amorphous mixed oxide of indium, gallium and zinc in the atomic proportions 2:1:1, O atom (of a hydroxyl; neighbours Zn at 2.00 Å (which has 5 O), In at 2.18 Å (6 O), In at 2.25 Å (6 O); H at 1.007 Å; 1.01 Å from the defect) at interstitial H (charge +1; as a hydroxyl; nearest metals Ga at 2.4 Å, In at 2.5 Å, Zn at 2.6 Å, In at 2.6 Å and Zn at 3.0 Å) by r2SCAN (remark: not checked against measurements; a learned potential made the glass; without the cell's charged background, about 0.2 eV higher per unit of positive charge; with the core hole its sign may differ) -> initial-state contribution to the O 1s binding energy shift from the average over O atoms in the defect-free film 0.85 eV, initial-state chemical shift of the O 1s XPS binding energy from the same atom's defect-free value 0.66 eV
gaseous SeHF, name: fluorohydridoselenium by ωB97M-V//ωB97X-D3(BJ) -> Se 4p weight in the excess-electron MO of the relaxed anion 72 %, F 2p weight in the excess-electron MO of the relaxed anion 23 %, rms radius of the added electron's orbital at the anion equilibrium geometry 1.8 Å
gaseous MoF2(NH2)⁻, anion of: amidodifluoromolybdenum by ωB97M-V//ωB97X-D3(BJ) (remark: a ground state's spin is unsure) -> spin multiplicity of the ground state 3
the aqueous cleavage of the Si-C bond of Si(OH)3-CH2OH (a cluster model of a low-k film, as made or after a plasma) by HF2⁻, 3 further explicit waters, etchant at 1 mol/L, associative path by PBE0-D3(BJ)/SMD//B3LYP-D4 (remark: this method missed its lab check; B3LYP-D4 and ωB97M-V disagree, so the saddle may be misplaced) -> Gibbs free energy barrier at 25 °C (largest rise from the reactants or any preceding minimum) 139.7 kJ/mol, log10 of the per-bond transition state theory rate in s⁻¹ at 25 °C in 1 M etchant -11.7
gas-phase reaction Fe(chd)(CO)3 → Fe(CO)3 + chd, chd: 1,3-cyclohexadiene by CCSD(T)//PBE0-D3(BJ) (remark: not checked against measurements; a large T1 diagnostic) -> bond dissociation enthalpy (BDE) at 298 K 323.8 kJ/mol
Pd₃As (I4̄), structure optimized with r2SCAN by HSE06 -> average carrier speed at the Fermi level 4.57 ×10⁵ m/s
vapor-phase elimination of atomic I from NiI(NH₂) to give Ni(NH₂) by r2SCAN-D4//ωB97X-D3(BJ) (remark: not checked against measurements) -> BDE(0 K) 3.23 eV
amorphous mixed oxide of indium, gallium and zinc in the atomic proportions 4:2:3, O atom (bonded to 2 In and 1 Ga; to 2 In, 1 Ga and 1 Zn without the defect; 3.98 Å from the defect) at interstitial H (charge +1; as a hydroxyl; nearest metals Zn at 2.5 Å, In at 2.6 Å, In at 2.9 Å, In at 3.1 Å and Ga at 3.2 Å) by LAK on r2SCAN geometries (remark: such values missed their lab check; a learned potential made the glass) -> ¹⁷O quadrupolar coupling constant C_Q 4.61 MHz